{"formula": "gas-phase silylation Ir(acac)(CO)2 + SiHCl3 → Ir(SiCl3)(CO)2 + Hacac", "case": "Hacac: acetylacetone (enol), acac: acetylacetonate", "xc": "ωB97X-D3(BJ)", "interatomic distance R(Ir-Si) of the newly created bond in the first product [Å]": 2.30, "Ir-Si Mayer BO (bond formed, product 1)": 0.90, "Hirshfeld atomic charge of iridium in product 1 [e]": -0.09, "distance between the newly bonded H and O atoms in the second product [Å]": 1.01, "second-product Mayer bond order for the newly created H–O bond": 0.86}
{"formula": "the gas-phase silylation Ir(MeCp)(cod) + SiH4 → Ir(SiH3)(cod) + MeCpH", "case": "MeCpH: 1-methylcyclopentadiene, cod: 1,5-cyclooctadiene", "xc": "ωB97X-D3(BJ)", "interatomic distance R(Ir-Si) of the newly created bond in the first product [Å]": 2.38, "Ir-Si Mayer BO (bond formed, product 1)": 0.93, "Hirshfeld atomic charge of iridium in product 1 [e]": 0.15, "distance between the newly bonded H and C atoms in the second product [Å]": 1.11, "second-product Mayer bond order for the newly created H–C bond": 0.92}
{"formula": "reaction IrCl₃(g) + Si₂H₆(g) → Ir(SiH₃)Cl₂(g) + SiH₃Cl(g)", "xc": "ωB97X-D3(BJ)", "interatomic distance R(Ir-Si) of the newly created bond in the first product [Å]": 2.34, "Ir-Si Mayer BO (bond formed, product 1)": 1.03, "Hirshfeld atomic charge of iridium in product 1 [e]": 0.16, "distance between the newly bonded Si and Cl atoms in the second product [Å]": 2.05, "second-product Mayer bond order for the newly created Si–Cl bond": 1.13, "partial atomic charge of silicon in the second product (Hirshfeld method) [e]": 0.34}
{"formula": "reaction IrH(CO)₄(g) + Si₂H₆(g) → Ir(SiH₃)(CO)₄(g) + SiH₄(g)", "xc": "ωB97X-D3(BJ)", "interatomic distance R(Ir-Si) of the newly created bond in the first product [Å]": 2.44, "Ir-Si Mayer BO (bond formed, product 1)": 0.76, "Hirshfeld atomic charge of iridium in product 1 [e]": -0.03, "distance between the newly bonded Si and H atoms in the second product [Å]": 1.48, "second-product Mayer bond order for the newly created Si–H bond": 0.96, "partial atomic charge of silicon in the second product (Hirshfeld method) [e]": 0.29}
{"formula": "gaseous Ir(SiH3)(CO)4⁺", "case": "doublet, cation of: tetracarbonyl(silyl)iridium", "xc": "ωB97X-D3(BJ)", "Ir–Si distance [Å]": 2.447, "center-to-ligand Ir-C separation [Å]": 1.968, "minimum bond angle θ(C–Ir–C) [°]": 90, "max. bond angle C-Ir-C [°]": 179, "smallest C–Ir–Si bond angle [°]": 90, "max. bond angle C-Ir-Si [°]": 95}
{"formula": "gas-phase silylation Ir(Me-amd)(CO)2 + SiH4 → Ir(SiH3)(CO)2 + HMe-amd", "case": "HMe-amd: N,N'-dimethylacetamidine, Me-amd: N,N'-dimethylacetamidinate", "xc": "ωB97X-D3(BJ)", "interatomic distance R(Ir-Si) of the newly created bond in the first product [Å]": 2.30, "Ir-Si Mayer BO (bond formed, product 1)": 1.12, "Hirshfeld atomic charge of iridium in product 1 [e]": -0.03, "distance between the newly bonded H and N atoms in the second product [Å]": 1.00, "second-product Mayer bond order for the newly created H–N bond": 0.97}
{"formula": "gas-phase silylation Ir(CH2CHCHCH2)Cp + SiH4 → Ir(CH2CHCHCH2)(SiH3) + CpH", "xc": "ωB97X-D3(BJ)", "interatomic distance R(Ir-Si) of the newly created bond in the first product [Å]": 2.21, "Ir-Si Mayer BO (bond formed, product 1)": 1.28, "Hirshfeld atomic charge of iridium in product 1 [e]": -0.12, "distance between the newly bonded H and C atoms in the second product [Å]": 1.11, "second-product Mayer bond order for the newly created H–C bond": 0.92}